Calculated properties

According to r²SCAN+D3(BJ), Zr2Ti2Ag (space group Cmme) (2 + 2 superlattice) has a ΔH_f of 0.01 eV/atom. According to MACE-MPA-0 (machine-learned potential), Li2TaNbFe2Sn2 (space group Pmn21) (2 + 2 superlattice) has a ΔH_f of -0.18 eV/atom.